Within GGA-PBEsol, the band of the bend of GeH bonded to three Si (2 modes per cell) at the reacting site after the step PH3(g) → PH2* + H* (at the two atoms of one dimer (bare Si and bare Ge)) on clean Si(001)-2×1 (2.4 nm² cell) (remark: the product may have lower forms) is found to have an intensity-weighted band center in the harmonic approximation of 544 cm-1.

The band of the O-H stretch of hydrogen-bonded OH bonded to Hf (one mode per cell) on OH-terminated amorphous HfO<sub>2</sub> (6.7 OH nm⁻²) (supercell cross-section 1.2 nm²) was studied in GGA-PBEsol (remark: such values missed their lab check in r2SCAN+rVV10; one small patch, and a learned potential made the glass), where its ω<sub>harm</sub> equals 3476 cm-1.

Within r2SCAN+rVV10, the band of the O-H stretch of weakly hydrogen-bonded OH bonded to Si (2 modes per cell) at the reacting site before the step O-H* + SiPh(OMe)3 → O-SiPh(OMe)2* + MeOH on (101) surface of α-cristobalite SiO<sub>2</sub> with 4.9 Q³ silanols/nm² (supercell cross-section 1.6 nm²) (remark: such values missed their lab check in r2SCAN+rVV10) is found to have an intensity-weighted band center in the harmonic approximation of 3697 cm-1 and a harmonic freq. (deuterated, H → D) of 2692 cm-1.

C on the Si site neighboring P on the Si site (C<sub>Si</sub>–P<sub>Si</sub>) in β-trisilicon tetranitride (P6<sub>3</sub>/m, hexagonal) (charge 0, C1 symmetry, local vibrational mode: the 3rd highest of 4, mostly of atoms other than the defect's P and C, in a phonon gap) was studied in PBEsol at r2SCAN's lattice (remark: its lab check passed, but had no case like this), where its harmonic vibrational wavenumber equals 806 cm-1.

C on the O site neighboring Si on the Al site (C<sub>O</sub>–Si<sub>Al</sub>) in sapphire (aluminium oxide) (charge -1, C1 symmetry, local vibrational mode: the highest of 2, mainly a stretch of Si-C) was studied in PBEsol at r2SCAN's lattice (remark: its lab check passed, but had no case like this), where its harmonic vibrational wavenumber equals 1115 cm-1.

Within RPBE at r2SCAN's lattice, the O interstitial (O<sub>i</sub>) in 4H-carborundum (P6<sub>3</sub>mc, hexagonal) (4H polytype, charge 0, Cs symmetry, local vibrational mode: the only one, an asymmetric C-O-Si stretch) is found to have a harmonic vibrational wavenumber of 1233 cm-1.